Calculated properties

amorphous InZnO_x (In/Zn = 5/1), O atom (neighbours In at 2.13 Å (which has 5 O), In at 2.21 Å (5 O), In at 2.22 Å (6 O), In at 2.23 Å (6 O)), quenched sample no. 7, free of defects | r2SCAN ΔSCF (remark: not checked against measurements; a learned potential made the glass) | core-level O 1s binding-energy shift (relative to its element's mean in the defect-free film): -0.05 eV
amorphous InGaO_x (In/Ga = 1/1), O atom (neighbours Ga at 1.86 Å (which has 4 O), Ga at 1.95 Å (6 O), In at 2.09 Å (6 O); 2.39 Å from the defect) at interstitial H (charge -1; as H on metal; nearest metals Ga at 1.5 Å, In at 2.0 Å, In at 2.8 Å, Ga at 3.1 Å and In at 3.5 Å) | LAK ΔSCF on r2SCAN geometries (remark: not checked against measurements; a learned potential made the glass; usually not the lowest form at this charge; without the cell's charged background, about 0.2 eV higher per unit of positive charge) | core-level O 1s binding-energy shift (relative to its element's mean in the defect-free film): -0.69 eV
fully NH-covered TiN(111), with NH on the N sites that continue the bulk lattice, O atom (bonded to Ti of the surface; accepting an H bond from N) of reacted O3 (split into HO2 (with H from the slab, on Ti) and O (on Ti)), surface coverage 1.08 nm⁻² | RPBE ΔSCF on r2SCAN+rVV10 geometries (remark: not checked against measurements; an idealized termination; other products may be lower) | core-level O 1s binding-energy shift (relative to O bonded to O in gaseous O3, after adding the adsorbate-free surface's work function): -10.49 eV
m-HfO2, Cu_i-La_Hf associate, charge 0, atom: O with 1 Cu at 1.96 Å, 2 Hf at 2.11 to 2.12 Å and 1 La at 2.44 Å, 2.0 Å from the defect | r2SCAN ΔSCF (remark: such values missed their lab check) | core-level O 1s binding-energy shift (relative to the same site in the perfect crystal): 0.05 eV | core-level O 1s binding-energy shift (relative to the mean over O's sites in the perfect crystal): -0.20 eV | initial-state part of the O 1s shift (relative to the same site in the perfect crystal): 0.30 eV | final-state (screening) part of the O 1s shift (relative to the same site in the perfect crystal): -0.25 eV